Within AM05, W3RuC2N2 (space group P3m1, No. 156) is found to have an electronic DOS in a window of about ±0.2 eV centered on the Fermi energy of 0.494 states/eV per atom.